DFT results

formula  symmetry  system  method  remark  result
CoSe2  C2/m  -  HSE06  -  electronic density of states near the Fermi level (within about 0.2 eV) 0.157 states/eV per atom
ScSbSe3  P21/m  +0.8% biaxial strain in the (001) plane  HSE06+D3  -  calculated smallest direct gap 1.527 eV; harmonic mean of the directional hole effective masses 0.626 m₀; strain energy E_s 0.928 meV atom⁻¹; half-trace of the in-plane stress tensor (compression negative) 0.730 GPa
RbTe  Pbam  uniaxially strained by +1.6% along [100]  PBEsol  without LO-TO splitting  ω_max(Γ) 158 cm^-1
Ti2NbGa2  P4/mbm  -  r²SCAN  -  volumetric mass density 6.667 g/cm³; mean NN distance 2.575 angstrom; a-axis length 7.004 angstrom; c 3.332 angstrom; ⟨d_NN⟩ (Ti site, 6-fold coordination) 2.668 angstrom
Ni7Au2  P-31m  -  EAM (force field)  -  atomic volume 12 Å3/atom
YCd4  Pmma  -  HSE06  -  calculated energy band gap 0.0 eV
RuCu3Al8  C222  (010) in-plane biaxial strain of +2.4%  LDA  -  electronic density of states near the Fermi level (within about 0.4 eV) 0.410 states/eV per atom
PbI2  Pnma  -  PBEsol  -  m_e* 0.35 m₀